First-principles data

With DFT-PBEsol, we obtain for the (100) surface of Cu2SnTe3 in Imm2 (4.3 Å film) (remark: doubtful: this method may have relaxed the cell to another structure than the given one) a work function of 4.8 eV.
With DFT-PBEsol, we obtain for a neutral missing K atom in AgKF4 in I4/mcm, #140 (periodic cell with 24 atoms) a net spin moment of the cell of 0.988 μB and a largest spin moment on one atom of 0.093 μB.
Calculations on the (100) surface of RbHS in Cmcm (12.2 Å film) with MS1 (remark: doubtful: it includes the strain energy of another functional's geometry) yield a surface energy of 0.2 J/m2.
With DFT-HSE06, we obtain for a neutral native Zn interstitial in ZnHgMgS3 in P3m1, #156 (periodic cell with 48 atoms) a computed widest gap near the Fermi level of 1.483 eV and a computed gap between filled and empty levels of 1.483 eV.
With DFT-r2SCAN, we obtain for substitutional Cu on the Ag site in SnHgAg2Se2Te2 in C2, #5 (substitution level 1/8) a substitution energy of -0.1 eV.
With DFT-r2SCAN, we obtain for GaCuNiRh in F-43m, #216 a volume of 12 Å³/atom.
Calculations on a VCuK2S4(100) slab in Fddd, #70 (4.0 Å thick film) with DFT-HSE06 (remark: doubtful: it includes the strain energy of another functional's geometry) yield a surface energy of 0.7 J/m2.
Calculations on a Mo3Nb2Ti(110) slab in P4/mmm, #123 (9.0 Å thick film) with DFT-HSE06 (remark: doubtful: it includes the strain energy of another functional's geometry) yield a surface energy of 2.6 J/m2.
With r2SCAN+SOC, we obtain for a ZrSc3(110) slab in P4/mmm, #123 (4.5 Å thick film) (remark: doubtful: it includes the strain energy of another functional's geometry) a surface energy of 1.2 J/m2.
With DFT-PBEsol, we obtain for PdK2Te2 in Immm, #71 a formation energy of -0.8 eV/atom.
Calculations on substitutional Br on the Se site in SnHf4C2Se in P-6m2, #187 (substitution level 1/4) with DFT-PBEsol (remark: doubtful) yield a substitution energy of 1.2 eV.
Calculations on a neutral native Al interstitial in Al3NiSr3Ge2 in P31m, #157 (27-atom simulation cell, with respect to the elemental phases) with DFT-PBEsol yield a formation energy of 0.7 eV.
Calculations on Ga2AuRh4Fe in P4/mmm, #123 with DFT-PBEsol yield a lattice constant a of 4.048 Å and a lattice constant c of 6.756 Å.
With DFT-r2SCAN, we obtain for Nb2Hf2CN2 in Imm2, #44 a density of states within about 0.4 eV of the Fermi level of 0.387 states/eV per atom.
Calculations on a Mn4V5Ti(101) slab in P4/mmm, #123 (11.2 Å thick film) with HSEsol yield a density of states within about 0.2 eV of the Fermi level of 0.476 states/eV per atom.
With DFT (LDA), we obtain for In3PtPd2Ti3 in P-62m, #189 (remark: doubtful) a formation energy of -0.5 eV/atom.